HfNbS (space group No. 129) | DFT-r2SCAN | density: 9.22 g/cm³ | energy above competing phases: 50 meV/atom | cohesive energy: 6.33 eV/atom | states at Fermi level: 0.45 per eV per atom
InNa2Rb2SbTe8Ti4 (space group No. 8), double counting: fixed, kelvin: 300 | PBEsol+DMFT at 300 K with a fixed double counting, paramagnetic | paramagnet's gap by DMFT: 0.0 eV | mass enhancement by DMFT: 2.42 | electronic heat capacity coefficient γ by DMFT, per formula unit: 178.7 mJ/(mol K²) | paramagnet's largest lasting local moment along one axis by DMFT: 0.85 μB | largest instantaneous local moment along one axis by DMFT: 1.71 μB
La2MoO6 (space group P-3m1), (10-12) surface | DFT-r2SCAN (remark: perhaps lowered by a distortion) | surface energy: 0.75 J/m²
CrGa4N4V7 (space group No. 12) | PBEsol+DMFT at 600 K | magnetic ions' share of the states at the poorer edge of the gap by DMFT, taken as 0 if there is no gap or a wide band sets it: 0.00 %